{"compound": "ordered CaSn0.75Ge0.25N2", "space_group": "R-3m", "system": "neutral vacancy on the Ca sublattice (V_Ca) (site 1 of 2), calculated in a cell of 32 atoms", "method": "LDA", "remark": "doubtful: the moment doesn't fit the electron count, so bands are partly filled on this k-mesh", "computed largest energy gap near the Fermi level [eV]": 1.416, "computed energy gap between occupied and unoccupied states [eV]": 0.000}
{"compound": "BaYZn2Ge2", "space_group": "P-3m1", "system": "(11-20) surface, 4.2 Å film", "method": "PBEsol", "computed electronic band gap [eV]": 0.00}